Calculated properties

formula, space group, method, formation energy [eV per atom]
SrV2O6 (strontium metavanadate), No. 15, r2SCAN, -2.80
Pt2TbZn, No. 225, PBE, -0.81